Computed values

| formula | symmetry | system | theory | remark | result |
|---|---|---|---|---|---|
| hexagonal molybdenum ditelluride | - | B-on-Te substitution (B_{Te}), with the pure elements as reservoirs | r2SCAN+rVV10 with HSE06 band edges | not checked against measurements | formation energy with Fermi level in mid gap 2.48 eV; most stable charge with Fermi level in mid gap -1 e |
| aluminum antimonide | - | Mo interstitial (Moᵢ), with the pure elements as reservoirs | HSE06 | a lower state may be missing; a hybrid suits this metal reservoir poorly; not checked against measurements | formation energy with Fermi level in mid gap 2.61 eV; most stable charge with Fermi level in mid gap 0.00 e; formation energy with Fermi level at valence band top (charge +2) 2.01 eV; formation energy with Fermi level at valence band top (charge +1) 2.08 eV; formation energy with Fermi level at valence band top (charge 0) 2.61 eV |
| rutile MgF2 | P42/mnm | Cl on F's site, with the pure elements as reservoirs | r2SCAN with HSE06 band edges | not checked against measurements | formation energy with Fermi level in mid gap 3.86 eV; most stable charge with Fermi level in mid gap 0.00 e |
| YAG (Y3Al5O12) | Ia-3d | interstitial Si, with the pure elements as reservoirs | r2SCAN with HSE06 band edges | a lower state may be missing; an unsure finite-size correction; not checked against measurements | formation energy with Fermi level in mid gap 2.63 eV; most stable charge with Fermi level in mid gap 4 e |
| monoclinic tungsten trioxide | P2₁/c | Cl interstitial (Clᵢ), with the pure elements as reservoirs | r2SCAN with HSE06 band edges | a lower state may be missing; not checked against measurements | formation energy with Fermi level in mid gap 1.82 eV; most stable charge with Fermi level in mid gap 1 e |
| tetragonal zirconia | P4₂/nmc | Sr-on-Zr substitution (Sr_{Zr}), with the pure elements as reservoirs | r2SCAN with HSE06 band edges | not checked against measurements | formation energy with Fermi level in mid gap 4.11 eV; most stable charge with Fermi level in mid gap -2 e |
| monoclinic ScAl₇N₈ | Cm | S-on-N substitution (S_{N}), an ordered alloy, on the 2a site with 4 Al neighbours at a mean 1.94 Å, with the pure elements as reservoirs | rev-vdW-DF2 with HSE06 band edges | not converged with the cell's size; not checked against measurements | formation energy with Fermi level in mid gap 1.30 eV; most stable charge with Fermi level in mid gap 1 e |
| rutile TiO2 | P42/mnm | interstitial Mn, with the pure elements as reservoirs | HSE06 | a lower state may be missing; a hybrid suits this metal reservoir poorly; not checked against measurements | formation energy with Fermi level in mid gap -3.76 eV; most stable charge with Fermi level in mid gap 4 e; formation energy with Fermi level at valence band top (charge +4) -10.57 eV; formation energy with Fermi level at valence band top (charge +3) -8.52 eV; formation energy with Fermi level at valence band top (charge +2) -5.49 eV; formation energy with Fermi level at valence band top (charge +1) -2.25 eV |
| beta-silicon carbide | - | Hf-on-C substitution (Hf_{C}), with the pure elements as reservoirs | r2SCAN with HSE06 band edges | not converged with the cell's size; not checked against measurements | formation energy with Fermi level in mid gap 8.15 eV; most stable charge with Fermi level in mid gap 2 e |
| alpha-Al2O3 | R-3c | interstitial Pd, with the pure elements as reservoirs | r2SCAN with HSE06 band edges | a lower state may be missing; not checked against measurements | formation energy with Fermi level in mid gap 9.49 eV; most stable charge with Fermi level in mid gap 1 e |
| zinc-blende CdS | F-43m | Ga on Cd's site, with the pure elements as reservoirs | r2SCAN with HSE06 band edges | not checked against measurements | formation energy with Fermi level in mid gap -0.46 eV; most stable charge with Fermi level in mid gap 1 e |
| HfZrO4 | P21 | interstitial F, an ordered alloy, with the pure elements as reservoirs | r2SCAN with HSE06 band edges | a lower state may be missing; not checked against measurements | formation energy with Fermi level in mid gap -1.65 eV; most stable charge with Fermi level in mid gap -1 e |